[r2SCAN + T-matrix and Boltzmann transport] wurtzite AlN (space group P63mc), P on Al's site, charge -2, P relaxed off the site, no free-carrier scattering, 1e20 defects/cm³, averaged over directions (remark: this method missed its lab check on dopants that give free carriers; the defect's scattering is probably a little low): lattice thermal conductivity at 200 K = 129 W/(m K), lattice thermal conductivity at 400 K = 80.9 W/(m K), lattice thermal conductivity at 600 K = 62.1 W/(m K)
[PBEsol (partly with r2SCAN force constants) + T-matrix and Boltzmann transport] 3C-SiC (space group F-43m), interstitial Cl, charge +1, no free-carrier scattering, 1e20 defects/cm³ (remark: the same calculation in r2SCAN missed its lab check on dopants that give free carriers; the defect's scattering is probably a little low; may not be converged in the phonon mesh; from a small supercell, whose images affect the defect strongly): lattice thermal conductivity at 200 K = 329 W/(m K), lattice thermal conductivity at 400 K = 168 W/(m K), lattice thermal conductivity at 600 K = 118 W/(m K)
[r2SCAN + T-matrix and Boltzmann transport] monoclinic HfO2 (space group P2_1/c), substitutional Mg impurity at the Hf site (MgHf), defects of charge -2 at 1×10²⁰ cm⁻³, no scattering by free electrons or holes, mean over crystal directions (remark: this method missed its lab check on dopants that give free carriers; the defect's scattering is probably a little low; the host's anharmonic force constants fit less well than usual): lattice thermal conductivity at 200 K = 16.1 W/(m K), lattice thermal conductivity at 400 K = 8.37 W/(m K), lattice thermal conductivity at 600 K = 5.84 W/(m K)
[HSE06 (partly with r2SCAN force constants) + T-matrix and Boltzmann transport] wurtzite GaN, substitutional Na impurity at the Ga site (NaGa), defects of charge -2 at 1×10²⁰ cm⁻³, no scattering by free electrons or holes, mean over crystal directions (remark: the same calculation in r2SCAN missed its lab check on dopants that give free carriers; the defect's scattering is probably a little low): lattice thermal conductivity at 200 K = 197 W/(m K), lattice thermal conductivity at 400 K = 105 W/(m K), lattice thermal conductivity at 600 K = 73.6 W/(m K)
[r2SCAN + T-matrix and Boltzmann transport] C (space group Fd-3m), Au on C's site, charge -1, 2 unpaired electrons, no free-carrier scattering, 1e20 defects/cm³ (remark: this method missed its lab check on dopants that give free carriers; leaves out scattering by the defect's spin or reorientation; rough, as its spin state depends on the k-points): lattice thermal conductivity at 200 K = 261 W/(m K), lattice thermal conductivity at 400 K = 312 W/(m K), lattice thermal conductivity at 600 K = 314 W/(m K)
[HSE06 (partly with r2SCAN force constants) + T-matrix and Boltzmann transport] zinc-blende ZnSe (space group F-43m), substitutional Be impurity at the Zn site (BeZn), neutral, defect concentration 1 × 10²⁰ cm⁻³ (remark: the same calculation in r2SCAN missed its lab check; a lower structure may have been missed; this charge state may not be the stable one): lattice thermal conductivity at 200 K = 22.6 W/(m K), lattice thermal conductivity at 400 K = 11.1 W/(m K), lattice thermal conductivity at 600 K = 6.99 W/(m K)
[HSE06 (partly with r2SCAN force constants) + T-matrix and Boltzmann transport] ZnInGaO4 (space group R3m), substitutional Sc impurity at the In site (ScIn), ordered model, q = 0, defect density 1e20 cm⁻³, orientational average (remark: the same calculation in r2SCAN missed its lab check; the real, disordered material conducts heat much less well): lattice thermal conductivity at 200 K = 41.1 W/(m K), lattice thermal conductivity at 400 K = 17.1 W/(m K), lattice thermal conductivity at 600 K = 10.8 W/(m K)
[HSE06 (partly with r2SCAN force constants) + T-matrix and Boltzmann transport] alpha-Al2O3 (space group R-3c), substitutional Cr impurity at the Al site (CrAl), neutral defect with 3 unpaired electrons, concentration 1 × 10²⁰ cm⁻³, directionally averaged (remark: the same calculation in r2SCAN missed its lab check; leaves out scattering by the defect's spin or reorientation): lattice thermal conductivity at 200 K = 65.9 W/(m K), lattice thermal conductivity at 400 K = 24.7 W/(m K), lattice thermal conductivity at 600 K = 15.9 W/(m K)
[HSE06 (partly with r2SCAN force constants) + T-matrix and Boltzmann transport] zinc-blende GaP, substitutional C impurity at the P site (CP), -1 charge state, 1 × 10²⁰ defects per cm³, excluding phonon scattering by free carriers (remark: the same calculation in r2SCAN missed its lab check on dopants that give free carriers; the defect's scattering is probably a little low): lattice thermal conductivity at 200 K = 128 W/(m K), lattice thermal conductivity at 400 K = 62.8 W/(m K), lattice thermal conductivity at 600 K = 40.5 W/(m K)
[r2SCAN + T-matrix and Boltzmann transport] cubic GaAs, substitutional C impurity at the Ga site (CGa), charge-neutral paramagnetic centers with 1 unpaired electron, N_def = 1×10^20 cm^-3 (remark: this method missed its lab check; leaves out scattering by the defect's spin or reorientation; the change in the bonds probably reaches beyond the atoms calculated): lattice thermal conductivity at 200 K = 35.9 W/(m K), lattice thermal conductivity at 400 K = 20.7 W/(m K), lattice thermal conductivity at 600 K = 14.5 W/(m K)
[PBEsol (partly with r2SCAN force constants) + T-matrix and Boltzmann transport] β-Ga2O3 (space group C2/m), N on O's site, threefold (two tetrahedral Ga neighbors) O site, charge +1, N relaxed off the site, no free-carrier scattering, 1e20 defects/cm³, averaged over directions (remark: the same calculation in r2SCAN missed its lab check on dopants that give free carriers; the defect's scattering is probably a little low): lattice thermal conductivity at 200 K = 24.0 W/(m K), lattice thermal conductivity at 400 K = 11.2 W/(m K), lattice thermal conductivity at 600 K = 7.43 W/(m K)
[r2SCAN + T-matrix and Boltzmann transport] zinc-blende Ge0.5Si0.5, substitutional N impurity at the Ge site (NGe), ordered approximant, charge state q = -1, with N off-centering, 1 x 10^20 defects per cm³, electron–phonon scattering not included (remark: this method missed its lab check on dopants that give free carriers; the real, disordered material conducts heat much less well; its structure depends on the supercell's size): lattice thermal conductivity at 200 K = 39.4 W/(m K), lattice thermal conductivity at 400 K = 25.4 W/(m K), lattice thermal conductivity at 600 K = 20.2 W/(m K)
[r2SCAN + T-matrix and Boltzmann transport] zinc-blende BAs, substitutional Mo impurity at the B site (MoB), charge state +1, 2 unpaired electrons, free-carrier scattering neglected, defect concentration 1 × 10²⁰ cm⁻³ (remark: this method missed its lab check on dopants that give free carriers; leaves out scattering by the defect's spin or reorientation): lattice thermal conductivity at 200 K = 147 W/(m K), lattice thermal conductivity at 400 K = 99.9 W/(m K), lattice thermal conductivity at 600 K = 81.4 W/(m K)
[PBEsol (partly with r2SCAN force constants) + T-matrix and Boltzmann transport] diamond-cubic Ge, interstitial B atom (B_{i}), +1 charge state, 1 × 10²⁰ defects per cm³, excluding phonon scattering by free carriers (remark: the same calculation in r2SCAN missed its lab check on dopants that give free carriers; from a small supercell, whose images affect the defect strongly; the host's gap nearly or wholly closes in this functional; the force constants are rough): lattice thermal conductivity at 200 K = 53.1 W/(m K), lattice thermal conductivity at 400 K = 26.9 W/(m K), lattice thermal conductivity at 600 K = 17.9 W/(m K)
[r2SCAN + T-matrix and Boltzmann transport] MgO (space group Fm-3m), Y on Mg's site, charge +1, no free-carrier scattering, 1e20 defects/cm³ (remark: this method missed its lab check on dopants that give free carriers; the defect's scattering is probably a little low): lattice thermal conductivity at 200 K = 58.2 W/(m K), lattice thermal conductivity at 400 K = 30.5 W/(m K), lattice thermal conductivity at 600 K = 20.4 W/(m K)